Simulation summary

Crystal; System; Functional; Remark; Lowest segregation energy, referenced to a substitutional site in bulk RhAl (negative values favour segregation) [eV]
W substituting for Al at the Σ5 (310)[001] symmetric tilt grain boundary in CsCl-type RhAl; one solute atom per 0.84 nm²; RPBE; not checked against measurements; -1.23